Calculations on a Pt atom (bonded to 6 C) of intact adsorbed Pt(MeCp)Me3 on clean Ir(111) surface (coverage 0.98 per nm²) with RPBE ΔSCF on r2SCAN+rVV10 geometries (remark: not checked against measurements; a charge-transfer final state, so the main line may lie higher; less sure for a transition metal in a compound) yield a core-level Pt 4f7/2 binding-energy shift (relative to Pt bonded to 8 C in gaseous Pt(MeCp)Me3, after adding the adsorbate-free surface's work function) of -0.31 eV. Calculations on a Pt atom (bonded to 3 C, and to 2 Al and 2 Ru of the surface) of intact adsorbed Pt(MeCp)Me3 on bare RuAl(110) surface (coverage 1.00 per nm²) with PBEsol ΔSCF on r2SCAN+rVV10 geometries (remark: not checked against measurements; partly dissociated, with a bond stretched by over 18%; at best metastable, as a reacted form is lower; less sure for a transition metal in a compound) yield a core-level Pt 4f7/2 binding-energy shift (relative to Pt bonded to 8 C in gaseous Pt(MeCp)Me3, after adding the adsorbate-free surface's work function) of -1.91 eV. Calculations on a Pt atom (bonded to 4 O) of gaseous bis(acetylacetonato)platinum (Pt(acac)2) (isolated molecule) with PBEsol ΔSCF on r2SCAN+rVV10 geometries (remark: its lab check passed, but lacked some of these elements; less sure for a transition metal in a compound) yield a core-level Pt 4f7/2 binding-energy shift (relative to Pt bonded to 8 C in gaseous Pt(MeCp)Me3) of -0.66 eV. Calculations on a Pt atom (in C9H15Pt; bonded to 8 C) of the adsorbed product of the step Pt(MeCp)Me3 → C9H15Pt* + H* (Pt(MeCp)Me3 dissociates at a C-H bond of the ring's methyl) on Ru(0001)-(2×2) with 0.25 ML of O in hcp sites (coverage 0.99 per nm²) with PBEsol ΔSCF on r2SCAN+rVV10 geometries (remark: not checked against measurements; the product may have lower forms; less sure for a transition metal in a compound) yield a core-level Pt 4f7/2 binding-energy shift (relative to Pt bonded to 8 C in gaseous Pt(MeCp)Me3, after adding the adsorbate-free surface's work function) of -0.34 eV.